DFT results

| Formula | Symmetry | Case | Method | Remark | Result |
|---|---|---|---|---|---|
| CuIn$_{3}$Sb$_{2}$Te$_{2}$ | P$\bar{4}$m2, tetragonal | - | HISS | - | V/N 32.3 Å³ per atom |
| CuPt-ordered Ga2PAs | R3m | - | PBEsol on HSE06 bands with spin–orbit coupling | - | mobility of holes parallel to the basal plane at T = 300 K 611.4 cm² V⁻¹ s⁻¹; mean in-plane hole mobility at 300 K (plane of strain) 611.4 cm² V⁻¹ s⁻¹ |
| ScSbGa2O6 | Pcc2 | - | r²SCAN | doubtful | hole effective mass m$_{h}$* harmonically averaged over directions 1.576 mₑ |
| Nb$_{3}$Mo$_{4}$ | R$\bar{3}$m, rhombohedral | - | r²SCAN | - | mass per unit volume 9.490 g/cm^3; mean nearest-neighbour distance 2.735 Å; a 4.513 Å; lattice constant c 19.72 Å; average of the 14 shortest interatomic distances from the Nb site 2.967 Å |
| TaNO | C2/m, monoclinic | ε$_{biax}$ = +1.2% in the (100) plane | r²SCAN | - | ε$_{s}$ 37.9 |
| Hg3Bi2I2 | P-1 | - | r²SCAN+D3(BJ) | - | near-Fermi-level density of states (DOS, window half-width ≈ 0.2 eV) 0.053 states/eV per atom |
| SrInAs | P3m1, trigonal | - | GGA-PBEsol | doubtful | direction-averaged optical dielectric constant 14.97; κ$_{l}$,avg (300 K) 3.543 W/m·K; lattice thermal conductivity perpendicular to the c axis at 300 K 3.721 W/m·K; lattice thermal conductivity parallel to c (300 K) 3.188 W/m·K; lattice thermal conductivity (κ$_{xx}$ + κ$_{yy}$ + κ$_{zz}$)/3 at 300 K with one isotope per element 3.547 W/m·K; zero-frequency electronic refractive index (directional average) 3.869 |
| Zr$_{2}$GeN | P6$_{3}$/mmc, hexagonal | - | r²SCAN | - | near-Fermi-level density of states (DOS, window half-width ≈ 0.2 eV) 0.398 states/eV per atom |
| Cu2Ga3 | P-3m1 | +0.75% uniaxial strain along [0001] | HSE | - | calculated bandgap 0.00 eV |
| Au$_{3}$GeBi$_{2}$ | I4/mmm, tetragonal | - | GGA-PBEsol | - | calculated bandgap 0.00 eV |
| α′-CoFe | - | - | HSE | without LO-TO splitting | highest Γ-point phonon frequency 276 1/cm |
| TaW$_{5}$ | Cmmm, orthorhombic | - | r²SCAN | - | bulk elastic modulus 300 GPa |
| ordered Ga$_{0.75}$Al$_{0.25}$P$_{0.25}$As$_{0.75}$ | P3m1, trigonal | - | HSE | - | calculated bandgap 1.63 eV |
| AlPS$_{4}$ | I$\bar{4}$, tetragonal | ε$_{biax}$ = +1.5% in the (001) plane | B1WC | - | calculated bandgap 3.56 eV |
| ScAgCuMg | F$\bar{4}$3m, cubic | - | r²SCAN | - | formation energy per atom -0.22 eV atom⁻¹ |
| Rh$_{3}$Sn | Pm$\bar{3}$m, cubic | - | r²SCAN | - | mass per unit volume 11.75 g/cm^3; mean nearest-neighbour distance 2.774 Å; a 3.923 Å; average of the 12 shortest interatomic distances from the Rh site 2.774 Å |